Simulation summary

When an O atom (bonded to 1 In, 2 Ga and 1 Zn; to 1 In and 2 Ga without the defect; 3.03 Å from the defect) at an O vacancy (charge +2; the missing O was bonded to 1 In and 2 Ga; nearest metals In at 2.5 Å, Ga at 2.6 Å, Ga at 2.8 Å, Zn at 3.3 Å and Zn at 3.3 Å) in low-density non-crystalline InGaZnO4 (mass density 4.75 g/cm³) is calculated with LAK on r2SCAN geometries (remark: such values missed their lab check; a learned potential made the glass), the ¹⁷O quadrupole coupling C_Q (eQV_zz/h) is -3.60 MHz.